First-principles data

C14 ZrOs₂, r²SCAN geometry
functional: LAK
ballistic-limit conductance per cross-sectional area, current crossing the (0001) plane: 0.583 ×10¹⁵ S/m²
ballistic-limit conductance per cross-sectional area, current crossing the (101̄0) plane: 0.397 ×10¹⁵ S/m²
ballistic-limit conductance per cross-sectional area, current crossing the (112̄0) plane: 0.402 ×10¹⁵ S/m²
ballistic-limit conductance per cross-sectional area, current crossing the (101̄1) plane: 0.458 ×10¹⁵ S/m²

orthorhombic Al₂NiSc in Cmcm, no. 63
functional: r2SCAN with spin–orbit coupling
remark: not checked against measurements
ballistic-limit conductance per cross-sectional area, current crossing the (001) plane: 0.344 ×10¹⁵ S/m²
ballistic-limit conductance per cross-sectional area, current crossing the (100) plane: 0.554 ×10¹⁵ S/m²
ballistic-limit conductance per cross-sectional area, current crossing the (010) plane: 0.415 ×10¹⁵ S/m²
ballistic-limit conductance per cross-sectional area, current crossing the (110) plane: 0.559 ×10¹⁵ S/m²
ballistic-limit conductance per cross-sectional area, current crossing the (101) plane: 0.506 ×10¹⁵ S/m²
ballistic-limit conductance per cross-sectional area, current crossing the (011) plane: 0.404 ×10¹⁵ S/m²